Calculated properties

- α-cristobalite SiO2(101) surface with 4.9 single silanols/nm², etch step (*O)3Si(SH) + HCl(g) → (*O)3SiCl + H2S(g) (HCl replacing SH), cell area 1.63 nm²: r2SCAN+rVV10 slab valence band maximum (VBM) including surface states, relative to vacuum, before reaction -7.30 eV, E_LUMO (slab, before reaction, vs. vacuum) -1.63 eV, vacuum-aligned highest occupied level of the product slab, free of gaseous products -8.12 eV, lowest unoccupied energy level of the slab relative to vacuum after the reaction step and removal of any gaseous product -1.50 eV
- gas-phase dissociative ionization e⁻ + Ni(CO)3(PMe3) → Ni(CO)3 + PMe3⁺ + 2 e⁻: B2GP-PLYP-D3(BJ)//ωB97X-D3(BJ) (remark: not checked against measurements) 0 K thermochemical limit for the reaction 9.71 eV
- gaseous MoCl3(PMe3), name: trichloro(trimethylphosphine)molybdenum: ωB97X-D3(BJ) (remark: a ground state's spin is unsure) smallest molybdenum–chlorine internuclear separation (central atom to ligand) 2.312 Å, maximum Mo–Cl distance (central atom to ligand) 2.326 Å, Mo–P interatomic distance 2.387 Å, Cl-Mo-Cl bond angle (min.) 95 deg, largest Cl–Mo–Cl bond angle 132 deg, angle between the Mo–Cl and Mo–P bonds 93 deg
- B substituting for Si at the Σ9 (221)[1-10] symmetric tilt grain boundary in fluorite CoSi2, 1 solute atom per 1.27 nm²: RPBE (remark: not checked against measurements) change in Griffith work of interfacial separation per solute atom (Rice-Wang, negative if embrittling), solute kept at the site where cleavage finds it 0.65 eV
- interstitial H in amorphous In-Ga-Zn oxide (In:Ga:Zn = 2:2:1), charge -1, with H bonded to In at 1.81 Å, Ga at 1.91 Å, and 2.42 Å from the nearest O: DFT (r2SCAN) (remark: a learned potential made the glass; this method's wavenumbers just missed their lab check) largest harmonic wavenumber of the hydrogen vibrations 1518 cm-1, Bader net charge on hydrogen -0.43 e
- CH on the (10-11) surface of ruthenium: r2SCAN+rVV10//rev-vdW-DF2 (remark: the same calculation in rev-vdW-DF2 missed its lab check) formation energy ΔEf with respect to gaseous CH4 and H2 -0.06 eV
- aqueous-phase [In(H3SiO4)(OH)(H2O)4]+, octahedral, singlet, ligand bound by 1 O, protonated at O ×3; ligand, in any protonation state: silicate: ωB97M-V/SMD//B3LYP-D4 with no outer waters ε_HOMO -10.829 eV, lowest virtual orbital energy εL (possibly a diffuse state) 0.100 eV, implicit solvation energy -361.8 kJ mol⁻¹, electric dipole moment μ (centre-of-mass origin) 7.94 D
- clean tungsten (110) surface, reaction OctSH → C8H17S* + H* (by C-H scission; OctSH = 1-octanethiol), surface cell area 1.48 nm²: RPBE//r2SCAN+rVV10 (remark: not checked against measurements) ΔE, separated reactants → adsorbed products -0.28 eV
- a-Ga-Zn-O (cation ratio Ga:Zn = 1:1), Zn atom (neighbours O at 1.86, 1.96 and 2.02 Å; nearest metal Zn at 2.99 Å; 2.1 Å from the defect) at an O vacancy (charge +1; the missing O was bonded to 1 Ga and 3 Zn; nearest metals Zn at 1.9 Å, Zn at 1.9 Å, Ga at 2.0 Å, Zn at 2.1 Å and Zn at 3.7 Å): DFT (r2SCAN) (remark: a learned potential made the glass; this form is never the stable one in HSE06) s-orbital spin population in the atom's PAW sphere 0.009 electrons, l = 1 projected spin population in the atom's PAW augmentation sphere 0.015 electrons, d-projected spin population within the atomic PAW sphere 0.011 electrons
- a-InGaZnO4 model prepared by cooling at 270 K/ps, O atom (of those within 4 Å) whose 1s level changes most at an O vacancy (charge 0): r2SCAN ΔSCF (remark: not checked against measurements; a learned potential made the glass; some sites may ionize in a larger cell; some sites aren't minima in HSE06; some sites include a lasting rearrangement of the glass) avg. ΔBE(O 1s) (32 sites, vs. mean O BE of the defect-free film) -0.06 eV, minimum ΔEB(O 1s) over 32 sites, referenced to the mean for O in the defect-free film -1.01 eV, O 1s binding energy minus its mean over O atoms in the defect-free film, highest of 32 sites 0.68 eV, intersite spread in the chemical shift of the O 1s photoelectron binding energy (1σ, 32 sites) 0.45 eV, ΔEB(O 1s) averaged over the 3 sites with a first coordination shell of 2 Ga and 1 Zn, measured from the mean O value in the film without defects 0.18 eV, O 1s XPS binding-energy shift from the element's average in the defect-free film (mean over the 3 sites with a bonding environment of 2 In, 1 Ga and 1 Zn) -0.13 eV
- D022 Al3Nb(112) / 7 atomic planes of Ta-terminated rock-salt TaN(111) / D022 Al3Nb(112) junction, bottom-up layer order, 3:10:3 surface meshes in the common cell, largest strain 1.4%, in-plane misorientation of close-packed rows 28° between layers 1 and 2 and 28° between layers 2 and 3, crystal axes of the two leads aligned: LAK + Landauer transport (remark: the same calculation in r2SCAN missed its lab check on sharp joins of pure metals; an idealized interface; sensitive to the cell, as the crystal has few channels; a lower structure may exist) areal resistance 19.6 fΩ m², ⟨R⟩, average electron reflection probability 65.0 %, Landauer–Büttiker conductance per unit area 0.03323 ×10¹⁵ S/m²
- reaction NbH(Cp)* → Nb(Cp)* + H* on Si-terminated NbSi2(10-12): RPBE//rev-vdW-DF2 Ea from the adsorbed reactant 0.51 eV
- gas-phase dissociative ionization e⁻ + SiMe3(NHtBu) → SiMe2(NHtBu) + CH3⁺ + 2 e⁻: ωB97M-V//ωB97X-D3(BJ) (remark: not checked against measurements) 0 K thermochemical limit for the reaction 13.71 eV
- cubic Laves phase Al2Lu, (111)-oriented single crystal, current in the (111) plane at 90° to [10-1], completely diffuse boundary scattering at the surfaces: r2SCAN + a Boltzmann size-effect model (remark: not checked against measurements; its bulk resistivity comes from a calculation that missed its lab check) 295 K resistivity of a 5 nm-thick film 35.4 micro-ohm cm, 295 K resistivity of a 10 nm-thick film 27.9 micro-ohm cm, 295 K resistivity of a 20 nm-thick film 24.1 micro-ohm cm
- otherwise H-covered 4H-SiC(000-1) with bilayer steps, reaction Si2H6(g) → SiH3* + SiH3* (dissociative adsorption; SiH3 goes to the C atom and SiH3 to the Si atom) at an atom of a step's edge and a top atom bonded to it (bare Si and bare C), 2.62 nm² cell: rev-vdW-DF2//r2SCAN+rVV10 (remark: not checked against measurements; other bonds change too; the product isn't quite the equation's) energy change on going from the separated reactants to the product -1.47 eV
- the aqueous equilibrium [Ti(OH)4(H2O)2] + HSO3⁻ + H⁺ ⇌ [Ti(SO3)(OH)2(H2O)2] + 2 H2O, ligand, in any protonation state: sulfite: ωB97M-V/SMD//B3LYP-D4 with no outer waters and a literature proton hydration energy (remark: not checked against measurements, and ωB97M-V/SMD's mean absolute error on binding constants is 8.1 log units) log K at 25 °C 8.7, ΔrG⦵(25 °C) -49.4 kJ mol⁻¹